r2SCAN gives P on In's site next to P on In's site in zinc-blende InP [F-43m] (charge -2, atom: In with 4 P at 2.51 to 2.60 Å, 4.1 Å from the defect) a ground-state q_Bader(In) of 0.78 e and a change in In Bader charge relative to the perfect crystal of -0.04 e.